Simulation summary

Crystal & Symmetry & Case & Functional & Remark & Result \\
\hline
ordered In$_{0.625}$Ga$_{0.375}$P$_{0.375}$Sb$_{0.625}$ & Pm, No. 6 & -1.2% equibiaxial strain in (100) & r2SCAN & - & calculated bandgap 0.0 eV \\
In$_{2}$AlAsSb$_{2}$ & P3m1, No. 156 & under 4 GPa & PBEsol & without LO-TO splitting & highest Γ-point phonon frequency 368 cm-1 \\